formula & case & method & remark & log10[uptake rate on Ru(0001) / uptake rate on SiO$_2$] at 150 °C & log10[uptake rate on Ru(0001) / uptake rate on SiO$_2$] at 250 °C & log10[uptake rate on Ru(0001) / uptake rate on SiO$_2$] at 350 °C \\
\hline
clean Ru(0001) compared with amorphous SiO$_2$ with an OH density of 4.1 nm⁻² & initial uptake of tetrakis(dimethylamido)molybdenum with no inhibitor, precursor at 10 Pa & transition-state theory on r2SCAN+rVV10 (no better than guessing on published processes) & this method missed its lab check on sticking probabilities; first steps on ideal surfaces, not a film's selectivity; one patch of a glass that a learned potential made; the slab has a lower form; this approach missed its lab check on selectivity; uptake on Ru(0001) may be too high; uptake on SiO2 may be too high & 0.0 & 0.0 & 0.0 \\